DFT results

compound	space group	system	functional	mean distance from Y to its 9 nearest neighbours [Å]	mean distance from La to its 9 nearest neighbours [Å]
LaYAs2Te2	P21/m, #11	2 + 2 superlattice	r²SCAN	3.178	3.260